Compound, Space group, Case, Method, Remark, Result
hexagonal CoNb3S6, #182, "tin atom occupying a niobium lattice site (Sn_Nb) (site 1 of 2), 1/12 substitution", GFN1-xTB (tight binding), -, N(E) within ~0.4 eV of EF 1.014 states/eV per atom
monoclinic Hf3N8TiZr4, #8, "neutral nitrogen vacancy defect (v_N) (site 8 of 8), 48-atom supercell", BEEF-vdW, -, N(E) within ~0.4 eV of EF 0.350 states/eV per atom
cubic ordered Nb3Al0.5Ga0.5, #200, "neutral aluminum vacancy defect (v_Al), 32-atom supercell", r2SCAN meta-GGA, -, N(E) within ~0.4 eV of EF 1.198 states/eV per atom
PSc2Te2, -, "chlorine atom occupying a tellurium lattice site (Cl_Te) in a sheet, with 4.17% chlorine", DFT (PBEsol), -, N(E) within ~0.4 eV of EF 0.418 states/eV per atom
monoclinic CNSe2Y4, #10, "boron atom occupying a nitrogen lattice site (B_N), 1/4 substitution", r2SCAN meta-GGA, -, N(E) within ~0.4 eV of EF 0.176 states/eV per atom
tetragonal Sr4Zn, #139, "neutral zinc self-interstitial (Zn_i), 25-atom supercell", r2SCAN meta-GGA, -, N(E) within ~0.4 eV of EF 1.014 states/eV per atom
tetragonal Ba2CuSn4Zn3, #115, "neutral zinc vacancy defect (v_Zn) (5-fold site), 30-atom supercell", DFT (PBEsol), doubtful, N(E) within ~0.4 eV of EF 0.360 states/eV per atom
tetragonal FePd4, #87, -, HSE06 hybrid DFT, -, N(E) within ~0.4 eV of EF 0.481 states/eV per atom; spin polarisation of the electronic states near the Fermi level -56.60 %; highest spin moment of any atom 3.819 μB
triclinic CaGa4, #2, "neutral gallium vacancy defect (v_Ga) (site 2 of 2), 25-atom supercell", HSE06 hybrid DFT, -, N(E) within ~0.4 eV of EF 0.267 states/eV per atom
tetragonal CoTa4Zr, #123, -, GAM, -, N(E) within ~0.4 eV of EF 1.171 states/eV per atom
trigonal Ir2LaO6, #162, -, optB88-vdW, -, N(E) within ~0.4 eV of EF 0.736 states/eV per atom; spin polarisation of the electronic states near the Fermi level -10.06 %; highest spin moment of any atom 0.572 μB
hexagonal Ga2PtRhTi2, #187, -, r2SCAN meta-GGA, -, N(E) within ~0.4 eV of EF 0.582 states/eV per atom
orthorhombic Cu2GeHgSe2Te2, #42, "neutral germanium vacancy defect (v_Ge), 32-atom supercell", DFT-LDA, -, N(E) within ~0.4 eV of EF 0.470 states/eV per atom
trigonal Co2Ni5Pd7, #156, "manganese atom occupying a nickel lattice site (Mn_Ni) (site 4 of 5), with 6.67% manganese", r2SCAN meta-GGA, -, N(E) within ~0.4 eV of EF 1.044 states/eV per atom; spin polarisation of the electronic states near the Fermi level -64.60 %; total magnetic moment per cell 33.81 μB; highest spin moment of any atom 3.946 μB
rhombohedral LaNiO3, #167, "hafnium atom occupying a nickel lattice site (Hf_Ni), with 12.5% hafnium", r2SCAN meta-GGA, -, N(E) within ~0.4 eV of EF 0.243 states/eV per atom
orthorhombic MoSe3TaTe, #25, "iron atom occupying a molybdenum lattice site (Fe_Mo) (next to 4 Se and 2 Te), with 12.5% iron", r2SCAN meta-GGA, "doubtful: the cells may be in different spin or electronic states, so their differences needn't come from the stated change", N(E) within ~0.4 eV of EF 0.403 states/eV per atom
triclinic Cu10Ge9Li2Sn3Y6, #1, closely spaced impurity pair, vdW-DF2, -, N(E) within ~0.4 eV of EF 0.330 states/eV per atom
monoclinic Hf4NbS10, #12, "chlorine atom occupying a sulfur lattice site (Cl_S) (site 3 of 5), 1/30 substitution", rVV10, doubtful: the cell isn't fully relaxed, N(E) within ~0.4 eV of EF 0.275 states/eV per atom
tetragonal AlCuV, #129, -, WC, -, N(E) within ~0.4 eV of EF 0.587 states/eV per atom
tetragonal CoRhZr4, #97, "hafnium atom occupying a zirconium lattice site (Hf_Zr), 1/16 substitution", HSE06 hybrid DFT, -, N(E) within ~0.4 eV of EF 0.790 states/eV per atom
tetragonal Ca2Pt4Si3Zn, #115, "neutral platinum vacancy defect (v_Pt) (site 1 of 3), 40-atom supercell", WC, -, N(E) within ~0.4 eV of EF 0.485 states/eV per atom
Zr2Ti4CrN7, I4/mmm, "Mn substituting for Ti (site 1 of 2), 12.5% Mn", r2SCAN meta-GGA, not the ground state, N(E) within ~0.4 eV of EF 0.376 states/eV per atom; spin polarisation of the electronic states near the Fermi level -1.39 %; total magnetic moment per cell 8.735 μB; highest spin moment of any atom 3.787 μB
tetragonal ordered Hf0.75Zr0.25C, #123, "neutral carbon vacancy defect (v_C) (next to 5 Hf and 1 Zr), 32-atom supercell", r2SCAN meta-GGA, -, N(E) within ~0.4 eV of EF 0.174 states/eV per atom
tetragonal NbPdTiZn, #99, "neutral palladium on the niobium site (Pd_Nb), 32-atom supercell", HSE06 hybrid DFT, "doubtful: the average over energy may be far from the value at the Fermi level itself, and can even change the other way", N(E) within ~0.4 eV of EF 0.497 states/eV per atom